At the r2SCAN with HSE06 band edges level, a N atom occupying an O lattice site (N_O) in orthorhombic bismuth triborate (Wyckoff position 4a (0.02, 0.87, 0.73)) shows a unpaired electrons (charge +1) of 0.00, a unpaired electrons (charge 0) of 1 and a unpaired electrons (charge -1) of 0.00.